Computed values

According to r2SCAN meta-GGA, the Σ7 (21-30)[0001] symmetric tilt grain boundary in hcp Re (remark: not checked against measurements; the work of separation may be too high; may not be converged; the cut leaves faces that lie above the crystal's plain ones) has a work of separation of 5.44 J/m².
According to DFT (PBEsol), CsCl-type RuAl with a Σ3 (22-1)/(001)[1-10] asymmetric tilt grain boundary (remark: not checked against measurements) has a work of separation of 3.83 J/m².
According to RPBE, the Σ11 [1-10] asymmetric tilt boundary with (441)/(-2-25) boundary planes in FCC Au (remark: not checked against measurements; a lower structure may exist; the work of separation may be too high; may not be converged; may depend on the cell's size) has a work of separation of 0.97 J/m².
At the RPBE level, symmetric [1-100] tilt GB on the (11-23) plane in hcp Ru (remark: not checked against measurements) shows a work of separation of 4.28 J/m².
At the DFT (PBEsol) level, the Σ13 coincidence site lattice (510)[001] symmetric tilt boundary in body-centred cubic Mo (remark: not checked against measurements) shows a work of separation of 5.17 J/m².
At the r2SCAN meta-GGA level, the C11b MoSi2(110)/C/C11b MoSi2(110) junction with 2.8 C atoms/nm² (listed from the bottom up, close-packed rows parallel) (remark: this method missed its lab check; an idealized interface) shows a work of separation (at the weakest cut) of 3.21 J/m².
At the DFT (PBEsol) level, the [1-10] symmetric tilt grain boundary Σ17(334) of body-centred cubic W (remark: not checked against measurements) shows a work of separation of 5.34 J/m².
At the DFT (PBEsol) level, the Σ29(730)[001] symmetric tilt GB in fcc Ir (remark: not checked against measurements) shows a work of separation of 5.08 J/m².
According to r2SCAN meta-GGA, the Σ11 [1-10] asymmetric tilt boundary with (554)/(-1-18) boundary planes in FCC Al (remark: not checked against measurements) has a work of separation of 1.63 J/m².
According to RPBE, the (213) twin boundary in MnP-type NiSi (remark: not checked against measurements) has a work of separation of 2.45 J/m².
At the r2SCAN meta-GGA level, fcc silver bicrystal with a Σ3 (112) symmetric tilt boundary, common axis [1-10] (remark: not checked against measurements; a lower structure may exist; the work of separation may be too high; may depend on the cell's size) shows a work of separation of 1.72 J/m².
At the r2SCAN meta-GGA level, the Σ21 (111) twist grain boundary in rock-salt MgO (remark: not checked against measurements) shows a work of separation of 4.21 J/m².